DFT results

- CsCl-type TlI in Pm-3m, neutral I vacancy, 32-atom cell, I-rich: LDA formation energy E_f 2.47 eV
- Ta4MnS8 in P63/mmc, neutral Ta vacancy (site 2 of 2), 26-atom cell, from the pure elements: optB86b-vdW (remark: doubtful: it includes the strain energy of another functional's geometry) formation energy E_f 4.75 eV
- In4AlAs4Sb in No. 8, neutral antimony self-interstitial, 30-atom cell, from the pure elements: PBEsol formation energy E_f 2.76 eV
- Pb5S4Se in No. 12, neutral selenium-on-sulfur antisite (site 2 of 2), 30-atom cell, from the pure elements: PBEsol formation energy E_f 0.09 eV
- Hf3TiO8 in No. 121, neutral vacancy on the oxygen sublattice (3-fold site), 24-atom cell, from the pure elements: r2SCAN (remark: doubtful: it includes the strain energy of another functional's geometry) formation energy E_f 6.40 eV
- zinc-blende CdO, neutral vacancy on the cadmium sublattice, 32-atom cell, O-rich: LDA (remark: doubtful: it includes the strain energy of another functional's geometry) formation energy E_f 3.22 eV
- rock-salt ZrN in Fm-3m, neutral Zr vacancy, 32-atom cell, Zr-rich: PBEsol formation energy E_f 3.63 eV
- YB6 in Pm-3m, neutral B vacancy, 28-atom cell, B-rich: PBEsol formation energy E_f 2.86 eV
- In2GaAlO6 in No. 187, neutral gallium self-interstitial, 30-atom cell, from the pure elements: MACE-MPA-0 (machine-learned potential) formation energy E_f 4.22 eV
- TiWTa4Al18 in Cmmm, neutral Al vacancy (next to 8 Al, 2 Ta, 1 Ti and 1 W), 48-atom cell, from the pure elements: PBEsol formation energy E_f 2.29 eV
- SnGe2SeTe2 in P3m1, neutral Ge vacancy (3-fold site), 24-atom cell, from the pure elements: LDA (remark: doubtful) formation energy E_f 0.56 eV
- BaSrTi2O6 in I4mm, neutral O interstitial, 30-atom cell, from the pure elements: SevenNet-0 (machine-learned potential) formation energy E_f 1.38 eV
- PdNiSi2 in No. 31, neutral vacancy on the silicon sublattice (site 2 of 2), 32-atom cell, from the pure elements: vdW-DF (remark: doubtful: it includes the strain energy of another functional's geometry) formation energy E_f -0.20 eV
- FeSi-type RuSi in No. 198, neutral ruthenium-on-silicon antisite, 32-atom cell, Si-rich: PBEsol (remark: doubtful: it includes the strain energy of another functional's geometry) formation energy E_f 4.44 eV
- Ge6SeTe5 in No. 8, neutral vacancy on the germanium sublattice (site 2 of 6), 36-atom cell, from the pure elements: MACE-MPA-0 (machine-learned potential) formation energy E_f 0.07 eV
- orthorhombic FeS2, neutral sulfur-on-iron antisite, 24-atom cell, S-rich: PBE formation energy E_f 4.29 eV
- WMoN2 in No. 156, neutral molybdenum-on-tungsten antisite (site 1 of 2), under -2% of biaxial strain in the (0001) plane, 32-atom cell, from the pure elements: PW91 (remark: doubtful: it includes the strain energy of another functional's geometry) formation energy E_f -0.31 eV
- Al2B3N5 in Cm, neutral Al vacancy (site 2 of 2), 30-atom cell, from the pure elements: PBE (remark: doubtful: it includes the strain energy of another functional's geometry) formation energy E_f 6.33 eV
- Si4C3Ge in Pmm2, neutral Ge-on-Si antisite (next to 2 C), 32-atom cell, from the pure elements: LDA (remark: doubtful: it includes the strain energy of another functional's geometry) formation energy E_f 0.52 eV
- InGa3S4 in P3m1, neutral S vacancy (site 4 of 4), 32-atom cell, from the pure elements: r2SCAN (remark: doubtful: it includes the strain energy of another functional's geometry) formation energy E_f 3.35 eV
- GaSb, neutral gallium self-interstitial, 32-atom cell, Sb-rich: PW91 (remark: doubtful: it includes the strain energy of another functional's geometry) formation energy E_f 1.48 eV
- Cs2SiF6 in No. 225, neutral vacancy on the cesium sublattice, 36-atom cell, from the pure elements: r2SCAN formation energy E_f 7.85 eV
- ScInGa2O6 in No. 156, neutral vacancy on the oxygen sublattice (next to 4 Ga), 30-atom cell, from the pure elements: PBE (remark: doubtful: it includes the strain energy of another functional's geometry) formation energy E_f 4.43 eV
- Ge2N2O in No. 8, neutral vacancy on the oxygen sublattice, 30-atom cell, from the pure elements: PBE formation energy E_f 3.08 eV